| formula | space group | case | method | remark | energy of formation [eV] |
|---|---|---|---|---|---|
| Rb2SrCdAs2 | P-4m2, tetragonal | neutral strontium antisite on the rubidium site, 24-atom cell, from the pure elements | MS1 | doubtful: it includes the strain energy of another functional's geometry | -0.04 |
| rock-salt indium(III) nitride | Fm-3m, cubic | neutral interstitial fluorine, 32-atom cell, from the pure elements | PBEsol | - | 1.46 |
| Sr2Ir4AlGe3 | P-4m2, tetragonal | neutral iridium vacancy defect (site 1 of 3), 30-atom cell, from the pure elements | r2SCAN+SOC | - | 1.55 |
| Co4SnSb12 | Im-3, cubic | neutral cobalt vacancy defect, 34-atom cell, from the pure elements | LDA | doubtful | 1.44 |
| ordered Sn0.25Ge0.75 | R-3m, rhombohedral | neutral tin antisite on the germanium site (site 3 of 3), 32-atom cell, Ge-rich | PBEsol | - | 0.19 |
| Ba2Pd6SiP | R-3m, rhombohedral | neutral interstitial carbon, 30-atom cell, from the pure elements | BLYP | doubtful: it includes the strain energy of another functional's geometry | 2.31 |
| ZrPd12Bi3 | P4/mmm, tetragonal | neutral interstitial krypton, 32-atom cell, from the pure elements | r2SCAN+SOC | doubtful: it includes the strain energy of another functional's geometry | 5.96 |
| Nb2RuIr9 | P4/mmm, tetragonal | neutral ruthenium antisite on the niobium site, 48-atom cell, from the pure elements | MACE-MPA-0 (machine-learned potential) | - | 2.44 |
| Si5C | P-3m1, trigonal | neutral carbon vacancy defect, 36-atom cell, Si-rich | LDA | doubtful: it includes the strain energy of another functional's geometry | 0.94 |
| La2CuIn7 | P4mm, tetragonal | neutral indium vacancy defect (site 3 of 5), 30-atom cell, from the pure elements | HSE06 | doubtful: it includes the strain energy of another functional's geometry | -0.40 |
| Mg2Ag5Cu | Pbam, orthorhombic | neutral magnesium vacancy defect, 32-atom cell, from the pure elements | r2SCAN | - | 1.30 |
| K3TaSeTe3 | R3m, rhombohedral | neutral tantalum antisite on the tellurium site, 32-atom cell, from the pure elements | PBEsol | - | 7.19 |